DFT results

[ωB97M-V//r2SCAN+rVV10] amorphous InGaZnO4 with 6.9×10¹⁴ OH/cm², reaction O-H* + O-ZnEt* → (O)2Zn* + C2H6 (later ligand exchange; following O-H* + ZnEt2 → O-ZnEt* + C2H6; the grafted Zn is bonded to two O of the surface), 1.16 nm² cell (remark: not checked against measurements; one patch of a glass that a learned potential made): reaction energy (to the separated products, at the best site found) = 1.20 eV
[RPBE//rev-vdW-DF2] MoOBr3* dissociation to MoOBr2* and Br* on the Mo/N termination of β-Mo2N(001) (remark: this method puts whole depositions too far uphill): reaction energy (each species adsorbed separately) = 0.13 eV
[r2SCAN+rVV10//rev-vdW-DF2] elementary step CH3C(CH2)O* + O* → CH3C(CH)O* + OH* on Ru(0001) (remark: not checked against measurements): reaction energy (each species adsorbed separately) = 0.46 eV
[RPBE//r2SCAN+rVV10] amorphous SiO2 with 4.1 Si-CH3 per nm², etch step (*O)3Si(CH3) + H2O(g) → (*O)3Si(OH) + CH4(g) (H2O replacing CH3), at the Si that starts bonded to O at 1.61, O at 1.64, O at 1.66 and C at 1.84 Å, whose 1.84 Å bond breaks, 1.45 nm² cell (remark: not checked against measurements; may include the release of crowding strain; one patch of a glass that a learned potential made; one site of one small amorphous model): reaction energy (from the separated reactants to the separated products) = -1.19 eV, reaction energy (from the separated reactants to the adsorbed products, before desorption) = -1.13 eV, desorption energy of the gaseous product = -0.06 eV